Q: What does r2SCAN give for Ni<sub>2</sub>TiGa (space group P6<sub>3</sub>/mmc)?
A: The per-atom electron population of the occupied Ni(3d) states is 8.8, the normalized first moment of the occupied Ni 3d projected density of states about E<sub>F</sub> is -2.17 eV, the per-atom electron population of the occupied Ti(3d) states is 2.8, the normalized first moment of the occupied Ti 3d projected density of states about E<sub>F</sub> is -1.98 eV, the per-atom electron population of the occupied Ga(4s) states is 1.3 and the normalized first moment of the occupied Ga 4s projected density of states about E<sub>F</sub> is -7.25 eV.

Q: What does r2SCAN give for AcCmV<sub>2</sub>O<sub>8</sub> (space group I-4m2)?
A: The per-atom electron population of the occupied Ac(6d) states is 1.0, the occupied Ac 6d band center relative to the valence band maximum is -2.86 eV, the per-atom electron population of the occupied Ac(5f) states is 0.4, the occupied Ac 5f band center relative to the valence band maximum is -2.18 eV, the occupation number n_6d per Cm atom is 1.1 and the center of gravity of occupied Cm 6d states relative to the valence band edge E<sub>v</sub> is -2.88 eV.

Q: What does r2SCAN give for Y<sub>3</sub>CuAg (space group Cmcm)?
A: The per-atom electron population of the occupied Y(4d) states is 2.1, the normalized first moment of the occupied Y 4d projected density of states about E<sub>F</sub> is -1.47 eV, the per-atom electron population of the occupied Cu(3d) states is 9.7, the normalized first moment of the occupied Cu 3d projected density of states about E<sub>F</sub> is -2.97 eV, the per-atom electron population of the occupied Ag(4d) states is 9.7 and the normalized first moment of the occupied Ag 4d projected density of states about E<sub>F</sub> is -5.38 eV.

Task: estimate the r2SCAN+U result for NiAu<sub>2</sub>AlO<sub>6</sub> (space group C2/c).
Answer: per-atom electron population of the occupied Ni(3d) states 8.1, occupied Ni 3d band center relative to the valence band maximum -3.50 eV, per-atom electron population of the occupied Au(5d) states 8.8, occupied Au 5d band center relative to the valence band maximum -3.90 eV, per-atom electron population of the occupied Al(3p) states 0.6 and occupied Al 3p band center relative to the valence band maximum -4.41 eV

Q: What does r2SCAN give for SrZnGe<sub>2</sub>O<sub>6</sub> (space group C2/c)?
A: The per-atom electron population of the occupied O(2p) states is 5.1 and the occupied O 2p band center relative to the valence band maximum is -1.94 eV.

Task: estimate the r2SCAN+U result for ZnMnWO<sub>6</sub> (space group P4<sub>2</sub>nm).
Answer: per-atom electron population of the occupied O(2p) states 5.0 and occupied O 2p band center relative to the valence band maximum -3.11 eV

Q: What does r2SCAN+rVV10 give for C3H8MgN2O6 (space group P212121)?
A: The per-atom electron population of the occupied N(2p) states is 3.8, the occupied N 2p band center relative to the valence band maximum is -5.86 eV, the per-atom electron population of the occupied H(1s) states is 0.6, the occupied H 1s band center relative to the valence band maximum is -5.86 eV, the per-atom electron population of the occupied C(2p) states is 1.9 and the occupied C 2p band center relative to the valence band maximum is -5.52 eV.

Q: What does r2SCAN give for MgZr4Ag (space group P4/mmm)?
A: The per-atom electron population of the occupied Zr(4d) states is 3.2, the normalized first moment of the occupied Zr 4d projected density of states about E<sub>F</sub> is -1.50 eV, the per-atom electron population of the occupied Ag(4d) states is 9.7 and the normalized first moment of the occupied Ag 4d projected density of states about E<sub>F</sub> is -5.45 eV.

Task: estimate the r2SCAN+rVV10 result for ScPSe<sub>2</sub>S<sub>2</sub> (space group P-1).
Answer: per-atom electron population of the occupied Sc(3d) states 1.6, occupied Sc 3d band center relative to the valence band maximum -2.26 eV, per-atom electron population of the occupied P(3p) states 2.9, per-atom electron population of the occupied Se(4p) states 4.5, occupied Se 4p band center relative to the valence band maximum -2.30 eV and per-atom electron population of the occupied S(3p) states 4.6

Q: What does r2SCAN give for TiMo<sub>2</sub>Ga (space group Ama2)?
A: The per-atom electron population of the occupied Ga(4p) states is 2.4 and the normalized first moment of the occupied Ga 4p projected density of states about E<sub>F</sub> is -2.83 eV.

Task: estimate the r2SCAN result for SrFeOSe (space group Cmc21).
Answer: per-atom electron population of the occupied Fe(3d) states 6.3, occupied Fe 3d band center relative to the valence band maximum -2.93 eV, per-atom electron population of the occupied O(2p) states 5.2, occupied O 2p band center relative to the valence band maximum -4.70 eV, per-atom electron population of the occupied Se(4p) states 5.2 and occupied Se 4p band center relative to the valence band maximum -3.07 eV

Task: estimate the r2SCAN+rVV10 result for CsCl<sub>2</sub>F (space group P4/mmm).
Answer: per-atom electron population of the occupied Cs(5p) states 6.0, occupied Cs 5p band center relative to the valence band maximum -5.71 eV, per-atom electron population of the occupied Cl(3p) states 4.9, occupied Cl 3p band center relative to the valence band maximum -2.09 eV, per-atom electron population of the occupied F(2p) states 5.7 and occupied F 2p band center relative to the valence band maximum -1.31 eV

Task: estimate the r2SCAN result for Ba<sub>4</sub>Pd<sub>3</sub>O<sub>9</sub> (space group P1).
Answer: per-atom electron population of the occupied Ba(5p) states 5.9, occupied Ba 5p band center relative to the valence band maximum -11.36 eV, per-atom electron population of the occupied Pd(4d) states 8.1, occupied Pd 4d band center relative to the valence band maximum -3.30 eV, per-atom electron population of the occupied O(2p) states 5.1 and occupied O 2p band center relative to the valence band maximum -2.72 eV

Q: What does r2SCAN give for PbCdAs<sub>2</sub>O<sub>7</sub> (space group P-1)?
A: The per-atom electron population of the occupied As(4s) states is 0.5, the occupied As 4s band center relative to the valence band maximum is -8.61 eV, the per-atom electron population of the occupied As(4p) states is 1.2, the occupied As 4p band center relative to the valence band maximum is -4.77 eV, the per-atom electron population of the occupied O(2p) states is 5.0 and the occupied O 2p band center relative to the valence band maximum is -2.50 eV.

Task: estimate the r2SCAN result for Hf2Pd4In3 (space group P-3m1).
Answer: per-atom electron population of the occupied Hf(5d) states 2.8, normalized first moment of the occupied Hf 5d projected density of states about E<sub>F</sub> -2.87 eV, per-atom electron population of the occupied Pd(4d) states 9.3, normalized first moment of the occupied Pd 4d projected density of states about E<sub>F</sub> -3.66 eV, per-atom electron population of the occupied In(5s) states 1.0 and normalized first moment of the occupied In 5s projected density of states about E<sub>F</sub> -6.59 eV

Q: What does r2SCAN give for Y2Pd4Ga3Sn (space group P-4m2)?
A: The per-atom electron population of the occupied Y(4d) states is 1.8, the normalized first moment of the occupied Y 4d projected density of states about E<sub>F</sub> is -2.42 eV, the per-atom electron population of the occupied Pd(4d) states is 9.3, the normalized first moment of the occupied Pd 4d projected density of states about E<sub>F</sub> is -3.60 eV, the per-atom electron population of the occupied Ga(4s) states is 1.2 and the normalized first moment of the occupied Ga 4s projected density of states about E<sub>F</sub> is -6.80 eV.